Q: What does DLPNO-CCSD(T)/CBS//B3LYP-D4 plus ωB97M-V/SMD solvation give for the reaction Si(SiH3)(OH)2-SiH3 + HF2⁻ (Si-Si cleavage, aqueous, Si cluster model) (1 extra explicit H2O, 1 M etchant, associative mechanism) (remark: this method missed its lab check; the vibrations don't confirm a saddle; with so few waters the separated reactants lie too high, so the etchant seems too reactive)?
A: The G(TS1) − G(separated reactants) for Si–F formation at 25 °C is 47.5 kJ mol⁻¹.